compound & space group & case & theory & remark & result \\
\hline
Ti₂Fe₄SnC & R3̄m & - & PET-OMat-S (machine-learned potential) & - & bulk modulus 147 GPa \\
ordered PtSi₀.₂₅Ge₀.₇₅ & Pm & +1% biaxial strain in the (100) plane & DFT (PBEsol) & - & cell parameter a 5.650 Å; cell length b 3.717 Å; lattice parameter c 6.097 Å; density 13.31 g cm⁻³; mean distance to the closest neighbouring atom 2.464 Å; minimum first-shell coordination distance d_min of Ge 2.481 Å \\
TiSn₃S₂Se₆ & P3m1 & - & DFT-LDA & doubtful: it includes the strain energy of another functional's geometry & ΔHf -0.6 eV per atom \\
B₂PN & P4̄m2 & - & PET-OMAD-S (machine-learned potential) & without LO-TO splitting & ω_max(Γ) 908 cm⁻¹ \\
HgZnSSe & R3m & - & DFT (PBEsol) & - & volume per atom 24 Å³ per atom \\
lead bromide (PbBr₂) & - & sheet & HSE06@PBE & - & calculated band gap Eg 3.6 eV \\
MoSeTe & - & sheet & DFT-LDA & - & ionisation energy 5.3 eV \\
Ti2AlN3 & P63mc & - & DFT (PBE) & without LO-TO splitting & ω_max(Γ) 693 cm⁻¹ \\
MgSn₅O₆ & Cm & +1.6% uniaxial strain along [010] & DFT (r2SCAN) & - & orientationally averaged effective hole mass (harmonic average) 0.888 m₀; energy difference ΔE with respect to the unstrained lattice 2.395 meV/atom; uniaxial stress (tension positive) 2.930 GPa \\
B20 iron monosilicide & - & -4.5% uniaxial strain along [111] & DFT (r2SCAN) & - & energy difference ΔE with respect to the unstrained lattice 32.02 meV/atom; uniaxial stress (tension positive) -21.72 GPa \\
K4MnAuO5 & Cmcm & - & PBE+U & - & magnetic moment per atom 0.4 μB per atom \\
ordered Sn₀.₁₂₅Ge₀.₂₅Si₀.₆₂₅ & P3m1 & +1.6% biaxial strain in the (0001) plane, other dimensions held & PBEsol+SOC & - & mean density of states in a window of roughly ±0.2 eV centred on EF 0.104 states/eV per atom \\
CuPt-ordered Ga₀.₅Al₀.₅As & - & - & HSE06@PBE & - & calculated band gap Eg 1.6 eV \\
Mo10Ge3Si3 & Fmm2 & - & DFT (PBEsol) & doubtful: it includes the strain energy of another functional's geometry & ΔHf -0.3 eV per atom \\
germanium monosulfide (GeS) & - & sheet, +2.4% biaxial strain in its plane & DFT (r2SCAN) & - & orientationally averaged effective hole mass (harmonic average) 0.667 m₀; energy difference ΔE with respect to the unstrained lattice 6.480 meV/atom; avg. in-plane σ2D (tension > 0) 1.076 N/m \\
ordered Nb₀.₅Ta₀.₅Mo & Fm3̄m & -2% biaxial strain in the (001) plane & SevenNet-0 (machine-learned potential) & - & energy difference ΔE with respect to the unstrained lattice 8.927 meV/atom; mean in-plane normal stress in the tension-positive convention -4.119 GPa \\